{"compound": "BN", "space_group": "F-43m", "system": "O on N's site next to interstitial H, charge +1, spin 1/2, about C3v symmetry, nucleus: B with 4 N at 1.54 to 1.57 Å, 3.32 Å from the atom with the most spin, mean of 3 alike", "method": "HSE06", "remark": "this charge is never the stable one", "¹¹B nuclear quadrupole coupling eQV_zz/h [MHz]": -0.31, "asymmetry of the EFG tensor": 0.79, "atomic spin population (Voronoi partitioning) [electrons]": 0.016, "N_s↑ − N_s↓ in the atom's PAW sphere [electrons]": 0.003, "p-projected spin magnetization within the atom's PAW sphere [electrons]": 0.008}